Simulation summary

La4Sc in I4/mmm, (101) face, 10.7 Å thick layer; rMS-RPBEl; work function 2.70 eV
Pt2Au3 in R-3m, (10-11) surface, 9.8 Å film; r2SCAN; work function 5.41 eV
Ir2NbTiY in I-4m2, (100) face, 4.3 Å thick layer; r2SCAN; work function 3.92 eV
neptunium diarsenide in P4/nmm, (100) face, 7.8 Å thick layer; PBEsol; work function 3.88 eV
SnTi2 in Pnma, (001) face, 17.1 Å thick layer; r2SCAN; work function 3.40 eV
FeNi5 in P4/mmm, (110) face, 10.4 Å thick layer; HSEsol (remark: doubtful: the run may have ended in a false, metastable or unconverged electronic or spin state); work function 4.50 eV
ordered Sr0.5Ca0.5Si2 in I-4m2, (100) face, 8.6 Å thick layer; HSE03+SOC; work function 3.23 eV
Cr2As in P4/nmm, (100) surface, 10.5 Å film; MS0 (remark: doubtful); work function 4.20 eV
BaCu2In in R-3m, (11-20) face, 9.0 Å thick layer; HISS+SOC; work function 3.21 eV
Cu2SiTe3 in Imm2, (100) face, 8.4 Å thick layer; vdW-DF3-opt1; work function 4.92 eV
IrTi, thin film exposing the (010) face, ~8 Å thick ({110} of the parent tetragonal lattice); rev-vdW-DF2; work function 4.58 eV